Calculated properties

MS0 predicts that BTaO4 (#216) (remark: doubtful) has a directionally averaged hole effective mass (harmonic mean) of 1.898 m0. GGA-PBEsol gives LuAgOS (#67) (remark: doubtful) a directionally averaged hole effective mass (harmonic mean) of 0.412 m0. r²SCAN+D4 predicts that CdP2O6 (P-31m) has a directionally averaged hole effective mass (harmonic mean) of 1.286 m0. MS0 gives Na2TaNbO6 (Imm2) (remark: doubtful) a directionally averaged hole effective mass (harmonic mean) of 1.632 m0. rVV10 gives La2TeSeS (P2/m) (remark: doubtful) a directionally averaged hole effective mass (harmonic mean) of 0.873 m0. r²SCAN+D3(BJ) predicts that Sb2SSeTe (#11) has a directionally averaged hole effective mass (harmonic mean) of 0.161 m0. rVV10+SOC predicts that lead cadmium selenide (PbCdSe2) (#115) has a directionally averaged hole effective mass (harmonic mean) of 0.675 m0. r²SCAN+rVV10 gives Zr2TiS2Se4 (P3m1) (remark: doubtful: the gap is so narrow that the bands may be inverted) a directionally averaged hole effective mass (harmonic mean) of 0.269 m0. GGA-PBEsol predicts that NaO (Immm) has a directionally averaged hole effective mass (harmonic mean) of 2.765 m0, a GH of 25.82 GPa, a Young's modulus (Voigt–Reuss–Hill average) of 65.82 GPa, a VRH Poisson's ratio of 0.275 and a longitudinal sound speed in the polycrystalline material of 5.803 km s⁻¹. LDA predicts that Mg2ZnBN3 (P63/mmc) has a directionally averaged hole effective mass (harmonic mean) of 0.436 m0. SCAN gives ordered Ca2Sn0.5Ge0.5P2 (#8) a directionally averaged hole effective mass (harmonic mean) of 0.313 m0. SCAN gives ordered Cs0.5K0.5CaAs (#99) a directionally averaged hole effective mass (harmonic mean) of 0.867 m0. GGA-PBEsol predicts that sodium aluminum dioxide (NaAlO2) (#194) (keeping the AgAlO2 lattice) (remark: doubtful) has a directionally averaged hole effective mass (harmonic mean) of 1.027 m0. LDA predicts that B1 sodium bromide (uniaxial strain ε = -1% along [110]) has a directionally averaged hole effective mass (harmonic mean) of 0.887 m0, a total energy per atom referenced to zero strain of 0.258 meV atom⁻¹ and an applied uniaxial stress (σ > 0 for tension) of -0.336 GPa. LDA gives ordered RbKAgAs0.5P0.5 (#6) (remark: doubtful) a directionally averaged hole effective mass (harmonic mean) of 1.819 m0. rVV10 gives NaAlP2S6 (#5) (remark: doubtful) a directionally averaged hole effective mass (harmonic mean) of 1.400 m0. r²SCAN predicts that copper tantalum nitride (CuTaN2) (#166) has a directionally averaged hole effective mass (harmonic mean) of 0.792 m0. HSE predicts that lithium gold silicide (LiAuSi2) (#187) (remark: doubtful: the gap is so narrow that the bands may be inverted) has a directionally averaged hole effective mass (harmonic mean) of 0.526 m0. vdW-DF2 predicts that SrSnTeO6 (P312) has a directionally averaged hole effective mass (harmonic mean) of 4.041 m0, a GH of 42.89 GPa, a Young's modulus (Voigt–Reuss–Hill average) of 110.0 GPa, an elastic stiffness constant C11 of 190.9 GPa and an elastic stiffness constant C12 of 87.62 GPa. vdW-DF-cx predicts that NaAlI4 (I-4) (remark: doubtful) has a directionally averaged hole effective mass (harmonic mean) of 2.190 m0. SCAN+rVV10 gives barium scandium silver oxide (Ba2ScAgO4) (#123) a directionally averaged hole effective mass (harmonic mean) of 0.894 m0. r²SCAN gives cadmium mercury magnesium sulfide (CdHgMg5S7) (#160) a directionally averaged hole effective mass (harmonic mean) of 0.534 m0. GGA-PBEsol predicts that CaH4O2Br2 (C2/m) has a directionally averaged hole effective mass (harmonic mean) of 1.541 m0. r²SCAN gives ordered InP0.8As0.2 (#82) a directionally averaged hole effective mass (harmonic mean) of 0.140 m0.